First-principles data

| compound | space group | case | theory | energy of formation [eV per atom] |
|---|---|---|---|---|
| Sn₅S₂SeTe₂ | C2/m | - | r²SCAN | -0.32 |
| Y₂SrS₃ | P3̄m1 | P3m1 order with 17% unlike pairs | r²SCAN | -2.32 |